DFT results

formula, symmetry, functional, theoretical minimum vertical gap between the valence and conduction bands [eV]
tetragonal CaBe2N2, I4/mcm, HSE06 hybrid DFT, 3.79